First-principles data

With r²SCAN, we obtain for IrMgBa₂O₆ [Fm3̄m] a reaction energy for O₂ evolution of 4.05 eV per molecule and a mass of O₂ liberated in step 1 per unit mass of starting material of 4.5 %.

With r²SCAN, we obtain for perovskite FeSrO₃ a reaction energy for O₂ evolution of 2.04 eV per molecule and a mass of O₂ liberated in step 1 per unit mass of starting material of 2.1 %.

With r²SCAN, we obtain for RhAcO₃ [Pnma] a reaction energy for O₂ evolution of 3.71 eV per molecule and a mass of O₂ liberated in step 1 per unit mass of starting material of 6.3 %.

With r²SCAN, we obtain for cubic NbBaO₃ a reaction energy for O₂ evolution of 9.93 eV per molecule and a mass of O₂ liberated in step 1 per unit mass of starting material of 3.8 %.

With r2SCAN+U, we obtain for AlFeAc₂O₆ [R32] (remark: the crystal is unstable) a reaction energy for O₂ evolution of 6.58 eV per molecule.

Calculations on Ca₂Bi₂P₃O₁₂Cl [P1] with r2SCAN+rVV10 (remark: the crystal is unstable) yield a reaction energy for O₂ evolution of 3.31 eV per molecule.

With r²SCAN, we obtain for Bi₂BaO₆ [P3̄1m] a reaction energy for O₂ evolution of 0.28 eV per molecule and a mass of O₂ liberated in step 1 per unit mass of starting material of 1.8 %.

With r²SCAN, we obtain for BiNa₃O₄ [P2/c] a reaction energy for O₂ evolution of 2.55 eV per molecule and a mass of O₂ liberated in step 1 per unit mass of starting material of 4.7 %.

With r2SCAN+U, we obtain for sarcopside-type Ni3(PO4)2 [P21/c] a reaction energy for O₂ evolution of 5.73 eV per molecule and a mass of O₂ liberated in step 1 per unit mass of starting material of 4.4 %.

Calculations on IrLaBaLiO₆ [F4̄3m] with r²SCAN (remark: the crystal is unstable) yield a reaction energy for O₂ evolution of 1.04 eV per molecule.